Formula	Symmetry	System	Theory	Remark	Result
non-crystalline In–Ga–Zn oxide with [In]:[Ga]:[Zn] = 1:2:1	-	O atom (bonded to 1 In and 2 Ga; 3.58 Å from the defect) at an O vacancy holding one H (charge +1; as H on metal; the missing O was bonded to 1 In, 1 Ga and 1 Zn; nearest metals Zn at 2.0 Å, Ga at 2.0 Å, In at 2.9 Å, Ga at 3.1 Å and Ga at 3.2 Å)	LAK on r2SCAN geometries	such values missed their lab check; a learned potential made the glass; the sign means little, as η is near 1	¹⁷O quadrupole coupling constant (C_Q) -3.49 MHz
beta-Si$_{3}$N$_{4}$	P6$_{3}$/m	C–Ti defect pair (C$_{\mathrm{Si}}$–Ti$_{\mathrm{Si}}$), charge -1, spin 1/2, about Cs symmetry, nucleus: Si with 4 N at 1.71 to 1.73 Å, 3.15 Å from the atom with the most spin	DFT-HSE06	-	local spin population from Voronoi analysis 0.004 electrons; s contribution to the site's PAW-sphere spin magnetisation 0.001 electrons; site-projected net spin of p character (PAW sphere) 0.002 electrons; atomic d spin population ρ$_{d}$ (PAW sphere) 0.001 electrons
gallium phosphide (GaP)	-	O–H defect pair (O$_{\mathrm{P}}$–H$_{\mathrm{i}}$), charge +2, Cs symmetry, local vibrational mode: the highest of 4, mainly a stretch of O-H	DFT-r2SCAN	-	harmonic vibrational frequency 3579 cm-1; harmonic wavenumber for a supercell of 64 lattice sites with single-k-point sampling 3592 cm-1; ω$_{harm}$ (defect H → D) 2605 cm-1; harmonic frequency ω with the defect oxygen atom labeled as ¹⁸O instead of ¹⁶O 3568 cm-1
tetragonal CuAl$_{2}$ intermetallic	I4/mcm	random distribution of S on the Al sublattice, 11.9 defects per 100 lattice sites, i.e. 18% of the Al sublattice, static lattice, directionally averaged	PBEsol + Kubo-Greenwood	the lattice partly rebuilt itself on relaxing	residual (zero-temperature) resistivity 104 μΩ·cm; residual resistivity per unit defect concentration 8.7 μΩ cm per % of sites
α-quartz SiO2	P3221	Hg on Si's site, charge +1, spin 3/2, about C1 symmetry, nucleus: O with 1 Si at 1.67 Å, with the most spin, mean of 2 alike	DD-PBE0 on HSE06 geometries	a lower, rearranged state exists; the ground state is unsure	Fermi contact hyperfine coupling a$_{iso}$ of ¹⁷O -18.2 MHz; electron–nuclear dipolar coupling constant T for ¹⁷O (A∥ = A$_{iso}$ + 2T) -45.0 MHz; quadrupolar coupling constant χ of oxygen-17 -15.8 MHz; local spin population from Voronoi analysis 0.931 electrons
HF-induced Si–Si bond breaking in the water-solvated silicon model cluster SiH$_{3}$-SiH$_{3}$	-	no extra explicit H2O, [etchant] = 1 M, direct route, no adduct	DLPNO-CCSD(T)/CBS//B3LYP-D4 plus ωB97M-V/SMD solvation	this method missed its lab check	complexation free energy at 25 °C (reactant complex minus separated reactants) 17.2 kJ/mol; free-energy level of the transition state relative to the separated reactants, Si-F bond making with Si-Si scission and H transfer, 25 °C 200.9 kJ/mol; ΔG of the product complex vs. separated reactants (25 °C) -87.2 kJ/mol
elementary step CH$_{2}$C(C)CH$_{2}$* + * → CH$_{2}$CC* + CH$_{2}$* on Al-terminated Ni$_{2}$Al$_{3}$(10$\bar{1}$1)	-	-	rev-vdW-DF2	this method missed its lab check	activation energy (E$_{a}$) relative to the adsorbed reactant state 1.56 eV
α-AlF$_{3}$, (11$\bar{2}$0) surface	-	ligand transfer F* + Al(CH3)3 → CH3* + AlF(CH3)2, which hands CH3 to a top Al atom (originally bonded to 5 F), cell area 1.39 nm²	r2SCAN+rVV10	not checked against measurements	lowest bound-state energy found, referenced to the separated reactants -2.79 eV; reaction energy from the most strongly bound state found to the separated products 2.49 eV
In vacancy near the Al$_{2}$O$_{3}$/As-terminated In$_{0.5}$Ga$_{0.5}$As(001) interface	-	2.3 Å into the In0.5Ga0.5As from interface 2, the lower As-terminated (001) face of In0.5Ga0.5As against Al2O3, at a site bonded to 4 As, Fermi level at the VBM of In0.5Ga0.5As, against tetragonal In	HISS	one site in one model; includes a wider rearrangement of the stack; a hybrid's energy for a metal is a doubtful reference; not checked against measurements	formation energy for a defect charge of -2 4.35 eV; formation energy for a defect charge of -3 5.91 eV
monoclinic HfO$_{2}$	-	C–Ta defect pair (C$_{\mathrm{O}}$–Ta$_{\mathrm{Hf}}$), charge -1, on the O site with 4 Hf at 2.14 to 2.25 Å, atom: Ta with 1 C at 1.96 Å and 6 O at 2.02 to 2.28 Å, part of the defect	DFT-r2SCAN	-	net Bader charge on Ta in the ground state 2.65 e
mercury-doped GaAs (F-43m) with a dopant concentration of 6.9×10²⁰ atoms/cm³ (3.12% of the gallium replaced)	-	periodically repeated neutral dopants, lattice constants fixed at the undoped r2SCAN values, no SOC	DFT-r2SCAN	not checked against measurements	folding-corrected band slope dE/dk at the Fermi surface relative to the undoped band's 0.98; Fermi-surface spectral weight of the unfolded band 78 %; projection of the band onto Hg atoms at the Fermi surface 6.0 %; host band weight on the substitution site before doping (at the Fermi surface) 0.9 %
monoclinic (P21/c) HfO2 with La on 6.25% of the cation sites and V on 6.25% of the cation sites	-	stress-free, one quasi-random Hf28La2V2O64 cell	DFT-PBEsol	not checked against measurements	min(a$_{pc}$, b$_{pc}$, c$_{pc}$) 5.117 Å; middle pseudocubic lattice parameter 5.172 Å; longest pseudocubic lattice constant 5.345 Å